Calculated properties

Compound, Space group, System, Functional, Result
Ti8C4N3O, R-3m, "B substituting for C (site 1 of 2), 1 in 8", DFT (r2SCAN), average DOS within approximately ±0.4 eV of the Fermi level 0.322 states/eV per atom
Sr2MgAg, P4/mmm, "(110) surface, 11.1 Å film", hybrid DFT (HSE06), calculated band gap E_g 0.0 eV
Sc3Ir2Co, Cmmm, "(010) surface, 6.7 Å film", DFT (r2SCAN), average distance from each atom to its closest neighbor 2.711 angstrom; z_max − z_min of the slab's atomic positions 4.595 angstrom; minimum interatomic distance 2.666 angstrom
Ti3Co2Cu3 (10-10), "P-62m, No. 189", 11.2 Å thick film, WC, work function φ 3.6 eV
BaRhIn2, -, "slab cut parallel to the (001) plane, thickness ≈ 8 Å", DFT-PBEsol, a-axis lattice constant 4.465 angstrom; unit cell dimension b 11.29 angstrom; average distance from each atom to its closest neighbor 2.768 angstrom; thickness t measured between outermost atomic centres 6.818 angstrom
Ca2Ir2In, -, "(100) film, about 10 Å thick (on the ordered crystal's own axes), with Y for the outermost Ca", GAM, average DOS within approximately ±0.2 eV of the Fermi level 0.522 states/eV per atom
CaPd2Sn, -, "slab cut parallel to the (001) plane, ~11 Å thick, indexed on the ordered crystal's axes", N12, work function φ 2.6 eV
FeZnO3, "R-3, No. 148", "indium on the zinc site (In_Zn), 1 out of 8", DFT-PBEsol, average DOS within approximately ±0.4 eV of the Fermi level 0.540 states/eV per atom; spin polarisation near the Fermi level -97.77 %; net μ_spin per cell 15 μB; maximum spin magnetic moment on a single atom 1.550 μB